DFT results

According to PET-OMAD-S+D3(BJ) (machine-learned potential), the point defect Zn$_{Sn}^{0}$ in BeZnSn$_{2}$As$_{4}$ [I$\bar{4}$2m, No. 121] (pure-element reservoirs, 32-atom supercell) has a formation energy of 1.00 eV.